Calculated properties

[RPBE//rev-vdW-DF2] chd adsorbed on Ru(0001) precovered with 1.3 dmpd per nm², 1.59 nm² cell, chd: 1,3-cyclohexadiene, dmpd: 2,4-dimethylpentadienyl (remark: the same calculation in rev-vdW-DF2 missed its lab check on clean surfaces): adsorption energy (negative if bound) = -0.28 eV
[HSE06-D3//r2SCAN+rVV10] Cl2 adsorbed on hydroxylated bixbyite In2O3(111), with 3.4 bridging OH per nm², coverage 0.56 per nm², intact (remark: not checked against measurements; partly dissociated, with a bond stretched by over 18%; a bond of the surface opens): adsorption energy (negative if bound) = -0.75 eV
[r2SCAN+rVV10//rev-vdW-DF2] SiHCl3 adsorbed on the Rh (100) facet (remark: the same calculation in rev-vdW-DF2 missed its lab check; some starts fell apart, so it may be short-lived): adsorption energy (negative if bound) = -0.87 eV, formation energy (against HCl(g), SiH4(g) and H2(g)) = -3.41 eV
[r2SCAN+rVV10//rev-vdW-DF2] AlH2(acac)* on Pt(111), acac: acetylacetonate (remark: the same calculation in rev-vdW-DF2 missed its lab check): adsorption energy (negative if bound) = -0.62 eV, formation energy (against Al(s), CH4(g), H2O(g) and H2(g)) = 4.31 eV